Compound, Symmetry, System, Theory, Remark, Result
Y-Cu-Zn-Ga compound Y4CuZn2Ga, R-3m, "(11-20)-oriented surface, film 4.9 angstroms in thickness", r2SCAN, -, electron work function 3.36 eV
yttrium tantalum oxide (Y6TaO12), R-3, -, TPSS, -, DOS within ~0.4 eV of EF 0.598 states/eV per atom
orthorhombic perovskite scandium orthoaluminate, -, "Se at the Al position, substitution level 1/8", HSE06, -, lattice parameter along the a axis 5.372 Å; cell parameter along the b axis 7.178 Å; lattice constant c 4.969 Å; average distance from the dopant site to its 6 nearest neighbors 2.099 Å; volume change per atom 3.558 %
titanium niobium germanide (Ti3Nb3Ge4), C2, "Si at the Ge position (site 1 of 3), substitution level 1/12", r2SCAN, -, DOS within ~0.4 eV of EF 0.404 states/eV per atom
strontium gold phosphide (Sr8AuP5), I-4, "Se at the P position (site 2 of 2), substitution level 1/10", PBEsol, -, substitution energy -1.27 eV
dreyerite (bismuth orthovanadate), -, "Cr at the vanadium position, substitution level 1/6", r2SCAN, doubtful, calculated maximum gap around the Fermi energy 1.517 eV
K2MnH6, Fm-3m, "(110) surface, 5.7 Å film", MS0, doubtful: it includes the strain energy of another functional's geometry, E_surf 0.21 J/m²
TiMoSe3Te, P3m1, "neutral Te-on-Se antisite (site 3 of 3), 24-atom cell, from the pure elements", HSE06+D3(BJ), doubtful: it includes the strain energy of another functional's geometry, formation enthalpy 0.61 eV